1. m-ZrO2, N-vacancy pair (N_O–V_O), charge +1, on the O site with 3 Zr at 2.05 to 2.16 Å and the O site with 4 Zr at 2.15 to 2.27 Å, atom: O with 4 Zr at 2.04 to 2.32 Å, 4.1 Å from the defect: PBEsol ΔSCF on r2SCAN geometries (remark: such values missed their lab check) O 1s BE shift referenced to the same crystallographic site in the pristine host 0.49 eV, O 1s core-level binding energy shift relative to the average over O sites in the perfect crystal 0.71 eV
2. dissociative electron attachment to gas-phase SO producing S⁻ and O: r2SCAN-D4//ωB97X-D3(BJ) (remark: not checked against measurements) minimum energy thermochemically required for the reaction at 0 K 3.52 eV
3. the gas-phase abstraction Ru(EtCp)2 + OH → Ru(cyclo[C(CHCH3)CHCHCHCH])(EtCp) + H2O: transition-state theory with Eckart tunneling on PBE0-D3(BJ)//ωB97X-D3(BJ) (remark: not checked against measurements; overstated, as the saddle lies below the reactants) log₁₀ of the second-order rate constant (cm³ molecule⁻¹ s⁻¹) in the infinite-pressure limit at 100 °C -9.7, log₁₀ of the second-order rate constant (cm³ molecule⁻¹ s⁻¹) in the infinite-pressure limit at 200 °C -10.2, log₁₀ of the second-order rate constant (cm³ molecule⁻¹ s⁻¹) in the infinite-pressure limit at 300 °C -10.7, log₁₀ of the second-order rate constant (cm³ molecule⁻¹ s⁻¹) in the infinite-pressure limit at 400 °C -10.9
4. H⁻ formation from gaseous SiHF2I by electron-induced ion-pair dissociation, leaving SiF2I⁺: CCSD(T)//ωB97X-D3(BJ) (remark: not checked against measurements) minimum energy thermochemically required for the reaction at 0 K 11.34 eV